Relaxed structures from a DFT study of atomic O adsorbed on Rh(111) precovered with 1.9 (MeCp) per nm²

They can include metastable forms and reference structures, such as a clean host or a free molecule. Learned potentials proposed many of the starting structures, and made any amorphous part.

A slab (C18H21ORh100), relaxed in rev-vdW-DF2 with the first 50 atoms held:
140
Lattice="13.4753 0 0 -6.7377 11.67 0 0 0 25" pbc="T T F"
Rh 0 1.556 6
Rh 2.695 1.556 6
Rh 5.39 1.556 6
Rh 8.085 1.556 6
Rh 10.78 1.556 6
Rh -1.347 3.89 6
Rh 1.348 3.89 6
Rh 4.043 3.89 6
Rh 6.738 3.89 6
Rh 9.433 3.89 6
Rh -2.695 6.224 6
Rh 0 6.224 6
Rh 2.695 6.224 6
Rh 5.39 6.224 6
Rh 8.085 6.224 6
Rh -4.043 8.558 6
Rh -1.347 8.558 6
Rh 1.348 8.558 6
Rh 4.043 8.558 6
Rh 6.738 8.558 6
Rh -5.39 10.892 6
Rh -2.695 10.892 6
Rh 0 10.892 6
Rh 2.695 10.892 6
Rh 5.39 10.892 6
Rh 1.348 0.778 8.2
Rh 4.043 0.778 8.2
Rh 6.738 0.778 8.2
Rh 9.433 0.778 8.2
Rh 12.128 0.778 8.2
Rh 0 3.112 8.2
Rh 2.695 3.112 8.2
Rh 5.39 3.112 8.2
Rh 8.085 3.112 8.2
Rh 10.78 3.112 8.2
Rh -1.347 5.446 8.2
Rh 1.348 5.446 8.2
Rh 4.043 5.446 8.2
Rh 6.738 5.446 8.2
Rh 9.433 5.446 8.2
Rh -2.695 7.78 8.2
Rh 0 7.78 8.2
Rh 2.695 7.78 8.2
Rh 5.39 7.78 8.2
Rh 8.085 7.78 8.2
Rh -4.043 10.114 8.2
Rh -1.347 10.114 8.2
Rh 1.348 10.114 8.2
Rh 4.043 10.114 8.2
Rh 6.738 10.114 8.2
Rh 2.696 9.335 10.325
Rh 0.013 0.003 10.372
Rh 5.38 0.01 10.374
Rh 8.089 0.003 10.375
Rh 1.351 2.35 10.372
Rh 4.056 2.323 10.37
Rh 6.737 2.335 10.372
Rh 9.427 2.333 10.358
Rh -1.35 2.353 10.384
Rh 0.002 4.668 10.373
Rh 2.691 4.656 10.374
Rh 5.41 4.66 10.379
Rh 8.075 4.672 10.381
Rh 10.784 4.655 10.376
Rh -4.035 7.008 10.381
Rh -1.343 6.996 10.357
Rh 1.343 7.002 10.376
Rh 4.037 7.002 10.366
Rh 6.74 7.008 10.358
Rh -5.388 9.335 10.371
Rh -2.71 9.325 10.382
Rh 0.005 9.339 10.362
Rh 5.392 9.333 10.376
Rh -4.057 11.665 10.371
Rh 4.044 11.668 10.366
Rh 0.005 1.547 12.503
Rh 10.765 1.543 12.519
Rh 2.694 1.557 12.512
Rh 4.031 3.892 12.501
Rh 9.446 3.899 12.511
Rh -2.709 6.23 12.509
Rh 2.722 6.201 12.501
Rh 5.385 6.242 12.517
Rh 8.084 6.21 12.514
Rh -1.331 8.553 12.514
Rh -2.692 10.905 12.503
Rh -0.038 10.877 12.499
Rh 5.394 10.931 12.499
Rh 8.098 1.542 12.58
Rh 0.005 6.246 12.586
Rh 4.058 8.541 12.606
Rh 1.322 8.557 12.608
Rh 6.715 8.553 12.583
Rh 2.697 10.913 12.607
Rh 5.379 1.556 12.713
Rh -1.367 3.886 12.732
Rh 1.35 3.884 12.712
Rh 6.744 3.906 12.73
Rh -4.034 8.544 12.723
Rh -5.387 10.901 12.714
O 2.698 9.334 13.832
C 7.639 1.761 14.625
C 0.042 5.736 14.629
C 7.14 8.841 14.627
C 6.258 1.233 14.693
C 5.34 2.339 14.747
C 7.512 3.229 14.7
C 0.694 3.457 14.746
C 1.191 4.805 14.695
C -1.164 4.891 14.703
C 8.472 8.212 14.699
C 7.379 10.299 14.696
C -4.679 10.537 14.745
C -0.792 3.501 14.789
C 6.123 3.602 14.79
C -3.981 9.224 14.785
H 6.04 0.232 15.07
H 8.323 3.865 15.066
H 2.167 5.117 15.071
H -2.121 5.273 15.069
H 8.615 7.191 15.062
H 6.625 10.991 15.076
H 8.448 1.246 15.157
H 12.111 1.448 15.196
H 4.334 2.284 15.17
H 1.246 2.614 15.169
H 4.633 5.126 15.199
H 0.083 6.694 15.159
H 6.288 8.4 15.158
H -1.906 9.729 15.177
H -4.219 11.433 15.167
H 10.813 2.638 15.441
H 6.313 5.655 15.436
H -2.313 8.019 15.441
C 11.895 2.47 15.549
C 5.627 4.803 15.549
C -2.692 9.047 15.54
H -1.326 2.522 16.625
H 5.55 4.559 16.625
H -2.856 9.253 16.615

A slab (C18H21ORh100), relaxed in rev-vdW-DF2 with the first 50 atoms held:
140
Lattice="13.4753 0 0 -6.7377 11.67 0 0 0 25" pbc="T T F"
Rh 0 1.556 6
Rh 2.695 1.556 6
Rh 5.39 1.556 6
Rh 8.085 1.556 6
Rh 10.78 1.556 6
Rh -1.347 3.89 6
Rh 1.348 3.89 6
Rh 4.043 3.89 6
Rh 6.738 3.89 6
Rh 9.433 3.89 6
Rh -2.695 6.224 6
Rh 0 6.224 6
Rh 2.695 6.224 6
Rh 5.39 6.224 6
Rh 8.085 6.224 6
Rh -4.043 8.558 6
Rh -1.347 8.558 6
Rh 1.348 8.558 6
Rh 4.043 8.558 6
Rh 6.738 8.558 6
Rh -5.39 10.892 6
Rh -2.695 10.892 6
Rh 0 10.892 6
Rh 2.695 10.892 6
Rh 5.39 10.892 6
Rh 1.348 0.778 8.2
Rh 4.043 0.778 8.2
Rh 6.738 0.778 8.2
Rh 9.433 0.778 8.2
Rh 12.128 0.778 8.2
Rh 0 3.112 8.2
Rh 2.695 3.112 8.2
Rh 5.39 3.112 8.2
Rh 8.085 3.112 8.2
Rh 10.78 3.112 8.2
Rh -1.347 5.446 8.2
Rh 1.348 5.446 8.2
Rh 4.043 5.446 8.2
Rh 6.738 5.446 8.2
Rh 9.433 5.446 8.2
Rh -2.695 7.78 8.2
Rh 0 7.78 8.2
Rh 2.695 7.78 8.2
Rh 5.39 7.78 8.2
Rh 8.085 7.78 8.2
Rh -4.043 10.114 8.2
Rh -1.347 10.114 8.2
Rh 1.348 10.114 8.2
Rh 4.043 10.114 8.2
Rh 6.738 10.114 8.2
Rh 10.784 0.007 10.344
Rh -0.003 9.343 10.347
Rh 2.694 9.336 10.345
Rh 5.39 0.01 10.367
Rh 8.097 0.016 10.394
Rh 1.345 2.336 10.368
Rh 4.047 2.331 10.362
Rh 6.74 2.333 10.376
Rh 9.421 2.33 10.366
Rh -1.351 2.35 10.381
Rh 0 4.665 10.374
Rh 2.696 4.663 10.372
Rh 5.402 4.671 10.373
Rh 8.076 4.671 10.376
Rh 10.784 4.657 10.375
Rh -4.037 7.006 10.377
Rh -1.338 6.991 10.36
Rh 1.335 6.992 10.369
Rh 4.036 7.013 10.374
Rh 6.739 7.013 10.365
Rh -5.387 9.334 10.379
Rh -2.709 9.326 10.376
Rh 5.403 9.329 10.363
Rh -4.053 11.663 10.369
Rh 6.733 11.662 10.39
Rh -0.007 1.525 12.509
Rh 2.699 1.56 12.523
Rh 10.771 1.587 12.511
Rh 4.022 3.898 12.511
Rh 9.444 3.894 12.503
Rh -2.699 6.229 12.498
Rh 5.37 6.242 12.515
Rh 8.089 6.212 12.5
Rh 2.717 6.258 12.512
Rh 1.307 8.547 12.516
Rh -1.335 8.565 12.505
Rh -2.677 10.908 12.508
Rh 0.014 10.862 12.5
Rh 5.376 1.547 12.615
Rh 1.357 3.877 12.608
Rh 4.037 8.547 12.605
Rh -5.39 10.899 12.624
Rh 2.684 10.891 12.583
Rh 5.368 10.905 12.567
Rh 8.087 1.535 12.723
Rh -1.347 3.874 12.74
Rh 6.727 3.913 12.684
Rh 0.01 6.234 12.689
Rh 6.763 8.532 12.686
Rh -4.006 8.567 12.725
O 4.013 10.121 13.858
C 5.895 1.867 14.643
C 0.852 4.176 14.643
C 8.2 2.409 14.739
C 6.038 3.338 14.68
C 7.437 3.672 14.713
C -1.454 4.718 14.75
C 0.709 5.647 14.684
C -0.69 5.981 14.725
C -4.615 8.017 14.739
C 7.385 7.989 14.718
C 6.918 9.346 14.703
C -5.392 10.256 14.655
C 7.271 1.308 14.758
C -0.523 3.618 14.758
C -4.185 9.392 14.755
H -0.136 1.501 15.038
H 5.241 3.992 15.041
H 1.506 6.303 15.04
H -2.601 10.847 15.032
H 7.843 4.604 15.11
H -1.089 6.915 15.124
H 6.806 7.145 15.097
H -4.021 7.194 15.143
H 5.937 9.66 15.059
H 0.172 10.858 15.061
H 5.086 1.397 15.217
H 9.209 2.346 15.152
H 1.665 3.697 15.202
H -2.462 4.657 15.166
H -5.413 11.192 15.227
H 11.662 1.985 15.376
H -2.115 9.168 15.369
H 1.838 11.375 15.414
C 7.522 0.012 15.475
C -0.765 2.309 15.456
C -2.947 9.883 15.451
H 7.244 0.125 16.54
H -0.506 2.41 16.527
H -3.168 10.049 16.523

A slab (C18H21ORh100), relaxed in rev-vdW-DF2 with the first 50 atoms held:
140
Lattice="13.4753 0 0 -6.7377 11.67 0 0 0 25" pbc="T T F"
Rh 0 1.556 6
Rh 2.695 1.556 6
Rh 5.39 1.556 6
Rh 8.085 1.556 6
Rh 10.78 1.556 6
Rh -1.347 3.89 6
Rh 1.348 3.89 6
Rh 4.043 3.89 6
Rh 6.738 3.89 6
Rh 9.433 3.89 6
Rh -2.695 6.224 6
Rh 0 6.224 6
Rh 2.695 6.224 6
Rh 5.39 6.224 6
Rh 8.085 6.224 6
Rh -4.043 8.558 6
Rh -1.347 8.558 6
Rh 1.348 8.558 6
Rh 4.043 8.558 6
Rh 6.738 8.558 6
Rh -5.39 10.892 6
Rh -2.695 10.892 6
Rh 0 10.892 6
Rh 2.695 10.892 6
Rh 5.39 10.892 6
Rh 1.348 0.778 8.2
Rh 4.043 0.778 8.2
Rh 6.738 0.778 8.2
Rh 9.433 0.778 8.2
Rh 12.128 0.778 8.2
Rh 0 3.112 8.2
Rh 2.695 3.112 8.2
Rh 5.39 3.112 8.2
Rh 8.085 3.112 8.2
Rh 10.78 3.112 8.2
Rh -1.347 5.446 8.2
Rh 1.348 5.446 8.2
Rh 4.043 5.446 8.2
Rh 6.738 5.446 8.2
Rh 9.433 5.446 8.2
Rh -2.695 7.78 8.2
Rh 0 7.78 8.2
Rh 2.695 7.78 8.2
Rh 5.39 7.78 8.2
Rh 8.085 7.78 8.2
Rh -4.043 10.114 8.2
Rh -1.347 10.114 8.2
Rh 1.348 10.114 8.2
Rh 4.043 10.114 8.2
Rh 6.738 10.114 8.2
Rh 2.695 9.335 10.323
Rh 0.012 0.004 10.369
Rh 5.38 0.008 10.372
Rh 8.088 0.005 10.38
Rh -1.351 2.348 10.38
Rh 1.35 2.349 10.371
Rh 4.055 2.323 10.369
Rh 6.737 2.335 10.372
Rh 9.424 2.331 10.363
Rh 0.001 4.668 10.373
Rh 2.692 4.657 10.372
Rh 5.406 4.663 10.374
Rh 8.075 4.671 10.38
Rh 10.785 4.656 10.374
Rh -4.037 7.009 10.379
Rh -1.34 6.995 10.361
Rh 1.341 7.001 10.381
Rh 4.036 7.002 10.367
Rh 6.739 7.012 10.362
Rh -5.388 9.335 10.371
Rh -2.706 9.326 10.378
Rh 0.005 9.341 10.363
Rh 5.393 9.332 10.38
Rh -4.057 11.665 10.37
Rh 4.045 11.666 10.367
Rh -0.001 1.548 12.504
Rh 10.761 1.542 12.523
Rh 2.693 1.557 12.507
Rh 4.034 3.896 12.502
Rh 9.445 3.9 12.51
Rh -2.709 6.231 12.508
Rh 2.721 6.202 12.503
Rh 5.386 6.245 12.521
Rh 8.084 6.211 12.512
Rh -1.329 8.551 12.518
Rh -2.691 10.9 12.504
Rh -0.037 10.877 12.502
Rh 5.393 10.931 12.502
Rh 8.099 1.549 12.605
Rh -0.001 6.244 12.612
Rh 4.057 8.54 12.6
Rh 6.719 8.549 12.607
Rh 1.321 8.559 12.603
Rh 2.699 10.914 12.601
Rh 5.38 1.545 12.697
Rh -1.366 3.888 12.704
Rh 1.359 3.89 12.695
Rh 6.744 3.905 12.703
Rh -4.035 8.546 12.698
Rh -5.397 10.906 12.698
O 2.698 9.334 13.832
C 6.267 1.236 14.681
C 7.641 1.806 14.662
C 5.3 2.3 14.725
C 7.442 3.28 14.685
C -0.733 3.44 14.727
C 0.745 3.439 14.724
C 6.037 3.582 14.728
C -1.17 4.81 14.688
C 1.187 4.808 14.684
C 0.008 5.715 14.667
C 8.548 8.249 14.684
C 7.173 8.816 14.664
C -3.961 9.313 14.725
C 7.369 10.29 14.683
C -4.701 10.594 14.724
H 6.082 0.228 15.06
H 4.294 2.209 15.14
H -1.314 2.614 15.143
H 1.326 2.612 15.138
H 8.219 3.945 15.071
H 5.61 4.497 15.141
H 2.153 5.149 15.063
H -2.134 5.152 15.073
H 8.735 7.243 15.068
H -2.955 9.224 15.138
H 6.589 10.954 15.064
H -4.276 11.509 15.14
H 8.785 0.118 15.412
H 9.677 1.656 15.389
H 6.021 7.128 15.385
H 0.902 7.549 15.414
H -0.876 7.556 15.394
H 5.14 8.672 15.414
C 8.69 1.202 15.571
C 0.01 6.926 15.575
C 6.125 8.209 15.571
H 8.419 1.378 16.63
H -0.006 6.604 16.634
H 6.414 8.351 16.631

A slab (C18H21ORh100), relaxed in rev-vdW-DF2 with the first 50 atoms held:
140
Lattice="13.4753 0 0 -6.7377 11.67 0 0 0 25" pbc="T T F"
Rh 0 1.556 6
Rh 2.695 1.556 6
Rh 5.39 1.556 6
Rh 8.085 1.556 6
Rh 10.78 1.556 6
Rh -1.347 3.89 6
Rh 1.348 3.89 6
Rh 4.043 3.89 6
Rh 6.738 3.89 6
Rh 9.433 3.89 6
Rh -2.695 6.224 6
Rh 0 6.224 6
Rh 2.695 6.224 6
Rh 5.39 6.224 6
Rh 8.085 6.224 6
Rh -4.043 8.558 6
Rh -1.347 8.558 6
Rh 1.348 8.558 6
Rh 4.043 8.558 6
Rh 6.738 8.558 6
Rh -5.39 10.892 6
Rh -2.695 10.892 6
Rh 0 10.892 6
Rh 2.695 10.892 6
Rh 5.39 10.892 6
Rh 1.348 0.778 8.2
Rh 4.043 0.778 8.2
Rh 6.738 0.778 8.2
Rh 9.433 0.778 8.2
Rh 12.128 0.778 8.2
Rh 0 3.112 8.2
Rh 2.695 3.112 8.2
Rh 5.39 3.112 8.2
Rh 8.085 3.112 8.2
Rh 10.78 3.112 8.2
Rh -1.347 5.446 8.2
Rh 1.348 5.446 8.2
Rh 4.043 5.446 8.2
Rh 6.738 5.446 8.2
Rh 9.433 5.446 8.2
Rh -2.695 7.78 8.2
Rh 0 7.78 8.2
Rh 2.695 7.78 8.2
Rh 5.39 7.78 8.2
Rh 8.085 7.78 8.2
Rh -4.043 10.114 8.2
Rh -1.347 10.114 8.2
Rh 1.348 10.114 8.2
Rh 4.043 10.114 8.2
Rh 6.738 10.114 8.2
Rh 8.082 0.004 10.347
Rh 2.696 9.336 10.346
Rh 0.007 0.011 10.381
Rh 10.772 0.004 10.384
Rh -1.347 2.331 10.372
Rh 1.339 2.327 10.373
Rh 4.042 2.341 10.375
Rh 6.737 2.346 10.377
Rh 9.443 2.331 10.36
Rh -2.682 4.67 10.372
Rh -0.012 4.667 10.379
Rh 2.696 4.656 10.378
Rh 5.39 4.663 10.369
Rh 8.081 4.658 10.38
Rh -1.351 7.01 10.363
Rh 1.349 7.011 10.376
Rh 4.051 6.993 10.363
Rh 6.734 6.994 10.36
Rh 9.425 7.01 10.379
Rh -5.376 9.33 10.368
Rh -2.697 9.339 10.374
Rh -0.012 9.331 10.361
Rh 5.395 9.344 10.353
Rh -4.025 11.665 10.373
Rh -1.349 11.667 10.405
Rh 5.4 1.537 12.51
Rh 2.69 1.558 12.51
Rh 8.099 1.6 12.514
Rh 1.355 3.898 12.507
Rh 9.421 3.901 12.508
Rh -2.695 6.207 12.508
Rh 8.092 6.233 12.51
Rh 0.003 6.251 12.522
Rh 2.665 6.252 12.509
Rh 4.081 8.544 12.515
Rh 6.725 8.552 12.512
Rh -5.406 10.895 12.507
Rh 5.377 10.856 12.508
Rh 10.76 1.541 12.602
Rh 5.386 6.239 12.607
Rh -1.374 8.531 12.612
Rh 1.354 8.54 12.598
Rh 0.024 10.918 12.577
Rh 2.707 10.894 12.601
Rh 0.006 1.544 12.695
Rh -1.353 3.906 12.701
Rh 4.024 3.894 12.694
Rh 6.745 3.896 12.704
Rh -4.066 8.545 12.7
Rh -2.679 10.901 12.701
O 1.358 10.11 13.853
C 12.592 1.234 14.681
C 11.215 1.795 14.661
C 0.077 2.303 14.725
C 11.405 3.269 14.682
C 4.635 3.445 14.724
C 6.113 3.444 14.73
C -0.667 3.581 14.727
C 4.195 4.814 14.68
C 6.553 4.813 14.689
C 5.374 5.72 14.661
C -3.229 8.248 14.689
C -1.847 8.797 14.671
C -4.181 9.325 14.724
C -2.025 10.275 14.697
C -3.425 10.594 14.729
H 12.782 0.226 15.061
H 1.082 2.217 15.142
H 4.053 2.619 15.138
H 6.693 2.618 15.145
H 10.622 3.93 15.063
H -0.248 4.497 15.146
H 3.229 5.157 15.058
H 7.516 5.154 15.076
H -3.429 7.245 15.075
H -5.193 9.248 15.123
H -1.24 10.927 15.085
H -3.843 11.517 15.135
H 10.074 0.101 15.402
H 9.174 1.632 15.373
H -0.722 7.091 15.392
H 4.478 7.564 15.373
H 6.256 7.566 15.377
H 0.177 8.629 15.437
C 10.163 1.185 15.562
C 5.367 6.94 15.555
C -0.811 8.172 15.582
H 10.424 1.363 16.623
H 5.366 6.634 16.619
H -1.109 8.312 16.639

A slab (C18H21Rh100), relaxed in rev-vdW-DF2 with the first 50 atoms held:
139
Lattice="13.4753 0 0 -6.7377 11.67 0 0 0 25" pbc="T T F"
Rh 0 1.556 6
Rh 2.695 1.556 6
Rh 5.39 1.556 6
Rh 8.085 1.556 6
Rh 10.78 1.556 6
Rh -1.347 3.89 6
Rh 1.348 3.89 6
Rh 4.043 3.89 6
Rh 6.738 3.89 6
Rh 9.433 3.89 6
Rh -2.695 6.224 6
Rh 0 6.224 6
Rh 2.695 6.224 6
Rh 5.39 6.224 6
Rh 8.085 6.224 6
Rh -4.043 8.558 6
Rh -1.347 8.558 6
Rh 1.348 8.558 6
Rh 4.043 8.558 6
Rh 6.738 8.558 6
Rh -5.39 10.892 6
Rh -2.695 10.892 6
Rh 0 10.892 6
Rh 2.695 10.892 6
Rh 5.39 10.892 6
Rh 1.348 0.778 8.2
Rh 4.043 0.778 8.2
Rh 6.738 0.778 8.2
Rh 9.433 0.778 8.2
Rh 12.128 0.778 8.2
Rh 0 3.112 8.2
Rh 2.695 3.112 8.2
Rh 5.39 3.112 8.2
Rh 8.085 3.112 8.2
Rh 10.78 3.112 8.2
Rh -1.347 5.446 8.2
Rh 1.348 5.446 8.2
Rh 4.043 5.446 8.2
Rh 6.738 5.446 8.2
Rh 9.433 5.446 8.2
Rh -2.695 7.78 8.2
Rh 0 7.78 8.2
Rh 2.695 7.78 8.2
Rh 5.39 7.78 8.2
Rh 8.085 7.78 8.2
Rh -4.043 10.114 8.2
Rh -1.347 10.114 8.2
Rh 1.348 10.114 8.2
Rh 4.043 10.114 8.2
Rh 6.738 10.114 8.2
Rh 0.01 0.009 10.381
Rh 5.377 0.005 10.38
Rh 8.078 0.001 10.354
Rh 10.783 0.013 10.366
Rh -1.345 2.334 10.372
Rh 1.338 2.325 10.375
Rh 4.04 2.346 10.374
Rh 6.737 2.349 10.377
Rh 9.442 2.334 10.362
Rh -2.683 4.67 10.377
Rh -0.013 4.661 10.377
Rh 2.699 4.652 10.378
Rh 5.392 4.665 10.371
Rh 8.082 4.659 10.382
Rh -1.351 7.01 10.363
Rh 1.35 6.994 10.357
Rh 4.053 6.993 10.364
Rh 6.733 6.994 10.363
Rh 9.425 7.009 10.382
Rh -5.375 9.327 10.374
Rh -2.697 9.337 10.371
Rh -0.011 9.331 10.365
Rh 2.696 9.336 10.355
Rh 5.397 9.342 10.357
Rh -4.029 11.666 10.373
Rh 5.392 1.544 12.509
Rh 8.097 1.545 12.514
Rh 2.694 1.557 12.511
Rh 1.357 3.901 12.508
Rh 9.419 3.893 12.51
Rh -2.692 6.21 12.512
Rh 0.004 6.243 12.518
Rh 2.668 6.245 12.51
Rh 8.094 6.234 12.514
Rh 1.357 8.557 12.521
Rh 4.04 8.567 12.522
Rh 6.723 8.553 12.519
Rh -5.404 10.895 12.507
Rh 0.031 10.909 12.511
Rh 2.688 10.884 12.525
Rh 5.384 10.857 12.512
Rh 10.765 1.542 12.608
Rh 5.386 6.245 12.608
Rh -1.33 8.553 12.601
Rh 0.003 1.538 12.695
Rh -1.352 3.905 12.705
Rh 4.024 3.895 12.698
Rh 6.751 3.89 12.7
Rh -4.051 8.546 12.706
Rh -2.682 10.905 12.697
C 12.59 1.231 14.682
C 11.217 1.804 14.662
C 0.083 2.292 14.726
C 11.419 3.277 14.687
C 6.118 3.441 14.727
C 4.64 3.45 14.726
C -0.65 3.576 14.729
C 4.208 4.822 14.683
C 6.566 4.806 14.686
C 5.393 5.72 14.662
C -3.154 8.25 14.686
C -1.777 8.811 14.657
C -4.114 9.32 14.732
C -1.965 10.286 14.68
C -3.369 10.596 14.729
H 12.772 0.221 15.06
H 1.089 2.198 15.139
H 4.054 2.628 15.142
H 6.694 2.61 15.139
H 10.643 3.944 15.073
H -0.221 4.489 15.144
H 7.532 5.141 15.072
H 3.244 5.171 15.062
H -3.344 7.245 15.072
H -5.12 9.235 15.147
H -1.18 10.947 15.056
H -3.788 11.514 15.144
H 10.056 0.116 15.376
H 9.178 1.662 15.38
H -0.631 7.115 15.371
H 4.514 7.569 15.382
H 6.292 7.558 15.375
H 0.267 8.649 15.37
C 10.16 1.197 15.557
C 5.4 6.939 15.558
C -0.721 8.198 15.551
H 10.428 1.348 16.621
H 5.403 6.631 16.622
H -0.985 8.352 16.616
